Calculated properties

Q: What does rev-vdW-DF2 give for ordered SnS₀.₅Se₀.₂₅Te₀.₂₅ (Pm) ((001)-plane biaxial strain: -1.5%)?
A: The longest center-to-vertex distance in the Se coordination polyhedron is 2.850 Å and the out-of-plane strain normal to (001) is 0.647 %.

Q: What does PBE give for ordered Mg₀.₃₇₅Zn₀.₆₂₅S₀.₁₂₅Se₀.₈₇₅ (Pm) ((010)-plane biaxial strain: -3%)?
A: The longest center-to-vertex distance in the Se coordination polyhedron is 2.558 Å and the out-of-plane strain normal to (010) is 2.589 %.

Q: What does PBEsol give for Ti₂FeS₂Se₂ (C2/m) (P = 5 GPa)?
A: The longest center-to-vertex distance in the Se coordination polyhedron is 2.551 Å and the ΔV/V is -3.839 %.

Task: estimate the PBE+D3(BJ) result for NbInS₂Se₂ (Pm) (under uniaxial strain of +1.5% in the [001] direction).
Answer: longest center-to-vertex distance in the Se coordination polyhedron 2.739 Å and mean strain normal to the load axis -0.022 %

Task: estimate the PBE+D3(BJ) result for HfZrS2Se2 (Cm) (+0.75% uniaxial strain along [001]).
Answer: longest center-to-vertex distance in the Se coordination polyhedron 2.699 Å and mean strain normal to the load axis -0.133 %

Task: estimate the PBE+D3(BJ) result for In₃Sb₃SeTe₈ (Cm) ((001)-plane biaxial strain: +0.8%).
Answer: longest center-to-vertex distance in the Se coordination polyhedron 2.765 Å and out-of-plane strain normal to (001) -1.080 %

Q: What does PBE give for AlGaSe₃ (C2/m) (P = 2 GPa)?
A: The longest center-to-vertex distance in the Se coordination polyhedron is 2.618 Å and the ΔV/V is -3.262 %.

Q: What does PBEsol give for Se (Pmma)?
A: The longest center-to-vertex distance in the Se coordination polyhedron is 2.952 Å.

Q: What does rev-vdW-DF2 give for ordered MoSe₀.₂₅Te₁.₇₅ (Pm) ((001)-plane biaxial strain: -2.4%)?
A: The longest center-to-vertex distance in the Se coordination polyhedron is 2.550 Å and the out-of-plane strain normal to (001) is 1.285 %.

Q: What does PBE give for Cr₂FeS₂Se₂ (C2/m) ((001)-plane biaxial strain: +0.8%)?
A: The longest center-to-vertex distance in the Se coordination polyhedron is 2.542 Å and the out-of-plane strain normal to (001) is -0.518 %.

Task: estimate the rev-vdW-DF2 result for Ge4SSe3 (Pmc21) (-2% uniaxial strain along [100]).
Answer: longest center-to-vertex distance in the Se coordination polyhedron 2.612 Å and mean strain normal to the load axis 0.970 %

Task: estimate the PBE+D3(BJ) result for BiSbSeTe₂ (Cm) ((001)-plane biaxial strain: -2%).
Answer: longest center-to-vertex distance in the Se coordination polyhedron 2.883 Å and out-of-plane strain normal to (001) 1.925 %

Q: What does PBEsol give for NiMnSSe (Pmc2₁) (under uniaxial strain of -1% in the [100] direction)?
A: The longest center-to-vertex distance in the Se coordination polyhedron is 2.467 Å.

Task: estimate the PBE result for Ga₂EuS₂Se₂ (Pm) ((001)-plane biaxial strain: +3%).
Answer: longest center-to-vertex distance in the Se coordination polyhedron 2.483 Å and out-of-plane strain normal to (001) -1.378 %

Q: What does r2SCAN give for SnZrSe₄ (Cmmm)?
A: The longest center-to-vertex distance in the Se coordination polyhedron is 2.803 Å.

Q: What does r2SCAN+D3(BJ) give for stannic selenide (Ibam)?
A: The longest center-to-vertex distance in the Se coordination polyhedron is 2.553 Å.